Benchmark for ZrO2 (Pnma)

Bulk modulus: measured: 332 GPa (cotunnite); 316 GPa (OII) | calculated: r2SCAN+rVV10 173 GPa; r²SCAN 159 GPa